DFT results

At the r2SCAN level, Nb2CoIrNi8 (space group P-4m2) (-1.6% uniaxial strain along [100]) shows a DOS near EF (about ±0.4 eV) of 0.740 states/eV per atom, a spin polarization ratio near the Fermi energy of -22.56 % and a largest local magnetic moment (spin contribution) of 1.814 Bohr magnetons.